{"compound": "(111) Fe surface", "space_group": "Fm-3m", "system": "9.8 Å thick layer", "method": "PBEsol+DMFT", "largest lasting moment of a d shell in the paramagnet [μB]": 0.963, "largest instantaneous moment of a d shell [μB]": 2.088, "mass enhancement of the quasiparticles": 2.087}
{"compound": "Pt3RhZn4", "space_group": "P4/mmm", "system": "substitutional gallium impurity at the zinc site, substituted fraction x = 1/16", "method": "PET-OMat-S (machine-learned potential)", "substitution energy [eV]": -0.3}
{"compound": "CaP3Rh4", "space_group": "P4/mmm", "method": "DFT-r2SCAN", "lattice constant a [Å]": 3.961, "lattice constant c [Å]": 7.630}
{"compound": "(10-10) Pt5W surface", "space_group": "R32", "system": "8.3 Å thick layer", "method": "DFT (LDA)", "density of states within about 0.2 eV of the Fermi level [states/eV per atom]": 0.858}
{"compound": "AlCrPt2", "space_group": "P4/mmm", "system": "neutral chromium on the aluminum site, 32-atom supercell", "method": "DFT-r2SCAN", "largest spin moment on one atom [μB]": 3.486}
{"compound": "ordered Sn0.5Si2.5N4", "space_group": "Pm", "system": "substitutional indium impurity at the silicon site (site 5 of 5), substituted fraction x = 1/10", "method": "DFT-HSE06", "calculated widest gap near the Fermi level [eV]": 2.869, "calculated gap between filled and empty levels [eV]": 0.645, "net spin moment of the cell [μB]": 1, "largest spin moment on one atom [μB]": 0.494}
{"compound": "ZrMoSi", "space_group": "Pnma", "system": "(001) surface, 8.2 Å film", "method": "DFT-r2SCAN", "surface energy [J/m2]": 2.5}
{"compound": "CuO", "space_group": "P42/mmc", "system": "substitutional palladium impurity at the copper site, 25% Pd-doped", "method": "optB88-vdW", "density of states within about 0.4 eV of the Fermi level [states/eV per atom]": 0.562}
{"compound": "Ag2Al6Co6CuIr", "space_group": "I4mm", "method": "SevenNet-l3i5 (machine-learned potential)", "remark": "doubtful: it relaxed to a cell whose proportions differ from the given one's by over 8%", "volume [Å³/atom]": 14}
{"compound": "CsSnBi", "space_group": "P63mc", "system": "(11-20) surface, 9.2 Å film", "method": "DFT-r2SCAN", "electron affinity [eV]": 2.8}
{"compound": "Ca2I6Pb", "space_group": "P-31m", "system": "2D sheet, layer number N = 1", "method": "DFT (LDA)", "electron affinity [eV]": 3.3}
{"compound": "AlAs3Ga5Sb3", "space_group": "Pm", "method": "DFT-HSE06", "calculated widest gap near the Fermi level [eV]": 0.298, "calculated gap between filled and empty levels [eV]": 0.298}